DFT results

Cu3AgZn4 intermetallic (space group Im-3m, cubic) by r²SCAN -> volume 13.3 Å³ per atom
Mn3O4Br (space group P4/nmm, tetragonal) by PBE -> volume 17.2 Å³ per atom
Ni2ZnB2 (nickel zinc boride) (space group Cmmm, orthorhombic) by r2SCAN+rVV10 -> formation energy -0.18 eV per atom
K3NaLi2(BO3)2 (space group C2) by PBE -> calculated band gap 3.46 eV
B20 manganese silicide, spin-paired calculation by r²SCAN -> density 6.23 g/cm³, cohesive energy 4.16 eV/atom, states at Fermi level 1.119 per eV per atom; vs expt.: MnSi (P213): density = 5.9 g/cm³ (288 K)
Tl2CdSnTe4 (space group I-42m) by r2SCAN+rVV10 -> calculated band gap 0.53 eV
Nb5Au7 intermetallic (space group P3m1, trigonal) by r²SCAN -> calculated band gap 0.00 eV
DyNiC2 (dysprosium nickel carbide) (space group Amm2, orthorhombic) by PBE -> density 8.34 g/cm³, energy above competing phases -36 meV/atom, states at Fermi level 0.31 per eV per atom
Rb2AuAs (rubidium gold arsenide) (space group Cmcm, orthorhombic) by r²SCAN -> volume 33.0 Å³ per atom
Y4Ga3 intermetallic (space group P4/mmm, tetragonal), element: Li by r²SCAN -> mean binding energy of Li in the voids 0.33 eV per atom, mean voltage on filling with Li 0.33 V, swelling on filling with Li 3.6 %, energy above rivals once filled with Li 61 meV per atom, size of the change of volume for each Li atom added 6.5 Å³
CsKLu2O4 (cesium potassium lutetium oxide) (space group P2/m, monoclinic) by r2SCAN+rVV10 -> magnetic moment 0.00 μB per atom
disodium tetrafluoroberyllate (space group P-3m1, trigonal) by r²SCAN -> density 2.66 g/cm³, energy above competing phases 49 meV/atom, cohesive energy 4.55 eV/atom; vs expt.: Na2BeF4 (orthorhombic, Pnma): density = 2.47 g/cm³ (298 K)